Formula  Space group  Case  Method  Formation energy from the elements [eV atom⁻¹]  experiment
tetragonal LiMnAl2  P4/mmm  -  r2SCAN  -0.2  -
trigonal Ca7B2  P-3m1  -  r2SCAN  0.1  -
monoclinic Sc2SbS5  C2/m  -  r²SCAN+rVV10  -1.4  -
BaSnSb2S6  P21/c  -  r2SCAN  -0.8  -
hexagonal Cu2HfO3  P63cm  -  r2SCAN  -2.0  -
CrWN2  P-3m1  -  r2SCAN  -0.5  -
orthorhombic Cu3Si (tricopper silicide)  Pmmn  spin polarization neglected  r2SCAN  -0.1  Cu3Si (phase not stated): formation enthalpy -13.6 kJ/mol
NbGe2  Fddd  -  r2SCAN  -0.3  NbGe2 (hexagonal, P6222): formation enthalpy -87.1 kJ/mol (298 K, derived from disproportionation temperature and thermodynamic data)
orthorhombic NaScMoO5  Pna21  spin polarization neglected  r2SCAN  -2.6  -
triclinic Bi2TeSe5  P1  -  r²SCAN+rVV10  -0.3  -
triclinic Bi2ZnTiO6 (bismuth zinc titanate)  P1  -  r²SCAN+D4  -1.9  -
monoclinic GaC3N5  P2/m  -  r²SCAN+rVV10  -0.1  -